Computed values

| crystal | space group | system | method | result |
|---|---|---|---|---|
| Al4AuCaGe2 | R-3m | In-for-Al substitution (next to 1 Au and 3 Ge), 1 in 16 | PET-OMAD-S (machine-learned potential) | ΔE_sub 0.4 eV |
| CoZr3Ge2 | Pnma | (100)-oriented surface, 16.0 Å film | r2SCAN | computed band gap 0.0 eV |